formula, space group, system, theory, remark, result
TaHf2AlB8, "P6/mmm, hexagonal", in the unit cell of TaNb2AlB8, HSE, -, average DOS within approximately ±0.4 eV of the Fermi level 0.133 states/eV per atom
GeTeSe, "P3m1, trigonal", -, r²SCAN, -, average DOS within approximately ±0.4 eV of the Fermi level 0.556 states/eV per atom; Γ-point frequency of the computational cell's topmost phonon branch 197.3 cm⁻¹
TiTaNbC3, P4mm, -, SOGGA, -, average DOS within approximately ±0.4 eV of the Fermi level 0.308 states/eV per atom
MnW3B8, "Fmmm, orthorhombic", -, HISS, not the ground state, average DOS within approximately ±0.4 eV of the Fermi level 0.270 states/eV per atom; spin polarization around the Fermi energy 5.16 %; maximum atom-resolved spin moment 4.119 μB
Ca3Be2Cu2As4, P-3m1, -, SCAN, -, average DOS within approximately ±0.4 eV of the Fermi level 0.122 states/eV per atom
YScGe2, "Pm, monoclinic", -, r²SCAN, -, average DOS within approximately ±0.4 eV of the Fermi level 0.485 states/eV per atom; Γ-point frequency of the computational cell's topmost phonon branch 235.5 cm⁻¹; ΔH_mix relative to ScGe (Cmcm) and YGe (Cmcm) 30.72 meV/atom
V6CuAg3, "Amm2, orthorhombic", -, DFT-LDA, -, average DOS within approximately ±0.4 eV of the Fermi level 0.850 states/eV per atom
Cs2ZnF5, "P4/mmm, tetragonal", -, HSE, -, average DOS within approximately ±0.4 eV of the Fermi level 0.421 states/eV per atom; modulus of rigidity (Hill average) 11.11 GPa; modulus of elasticity (Hill average) 28.32 GPa; c11 34.02 GPa; c12 6.43 GPa; c13 15.58 GPa
Ti2WAl9, "Fmmm, orthorhombic", -, r²SCAN, -, average DOS within approximately ±0.4 eV of the Fermi level 0.275 states/eV per atom
Ca2AlF8, C2/m, +4.5% shear strain between [100] and [010], DFT-LDA, -, average DOS within approximately ±0.4 eV of the Fermi level 1.070 states/eV per atom
Ta3NbCr8, P-4m2, -, GGA-PBEsol, -, average DOS within approximately ±0.4 eV of the Fermi level 1.072 states/eV per atom
Y3GaSe2, "C2/m, monoclinic", -, rMS-RPBEl, -, average DOS within approximately ±0.4 eV of the Fermi level 0.258 states/eV per atom
ordered Ge0.25Sn0.75, "Cmme, orthorhombic", -, r²SCAN, -, average DOS within approximately ±0.4 eV of the Fermi level 0.127 states/eV per atom; Γ-point frequency of the computational cell's topmost phonon branch 232.8 cm⁻¹
GeSi5C5Sn, "P3m1, trigonal", -, rMS-RPBEl, -, average DOS within approximately ±0.4 eV of the Fermi level 0.109 states/eV per atom
CoIr3Pt8, C2/m, -, GGA-PBEsol, -, average DOS within approximately ±0.4 eV of the Fermi level 1.357 states/eV per atom; spin polarization around the Fermi energy -11.39 %; modulus of rigidity (Hill average) 119.0 GPa; modulus of elasticity (Hill average) 315.8 GPa; Γ-point frequency of the computational cell's topmost phonon branch 207.8 cm⁻¹; maximum atom-resolved spin moment 2.010 μB
Sc6In2CN, Fm-3m, -, WC, -, average DOS within approximately ±0.4 eV of the Fermi level 0.358 states/eV per atom